Ti(0001) on a Li₂O(111) (antifluorite structure) substrate by r2SCAN+rVV10 => equilibrium interface separation d_eq 2.51 Å
monoclinic As₂S₃(010) deposited on zircon-type NbBO₄(110) by r2SCAN+rVV10 with HSE06 band edges => valence band offset E_v(As₂S₃) − E_v(NbBO₄) 2.92 eV, conduction band offset E_c(As₂S₃) − E_c(NbBO₄) 1.32 eV